According to r²SCAN, monoclinic Hf$_3$Ti$_3$N$_5$(101) surface in C2/m has a surface energy per unit area of 1.66 J/m^2. At the r²SCAN level, trigonal TlY$_2$Pa$_3$O$_{12}$ in P-3m1 shows a calculated electronic band gap of 1.98 eV. At the r2SCAN+U+rVV10 level, α-oxovanadium(IV) sulfate shows a compression modulus of 69 GPa. At the r²SCAN level, cubic Na$_3$LuF$_6$(332) surface in Ia-3 (remark: perhaps lowered by a distortion) shows a surface energy per unit area of 0.55 J/m^2. At the r²SCAN level, rhombohedral Sr$_6$Ru$_5$O$_{18}$ in R-3 shows a magnetic moment per atom of 0.00 μB per atom. At the r²SCAN level, Ta$_{2}$CsO$_{5}$F in I$\bar{4}$m2 shows an area-weighted mean surface energy from the Wulff construction of 0.90 J/m^2, a degree of flatness of the equilibrium particle shape of 1, a Wulff shape elongation of 1.07, a sphericity Ψ of the equilibrium particle shape of 0.94 and a formation energy of a 5 nm nanoparticle of -3.014 eV/atom. According to r²SCAN, orthorhombic Zr$_3$Sn in Cmcm (no spin) has an E$_{form}$ of -0.37 eV/atom. At the r²SCAN level, monoclinic Ni$_{30}$OsSi$_9$ in Cm shows an atomic volume of 10.6 Å³ per atom.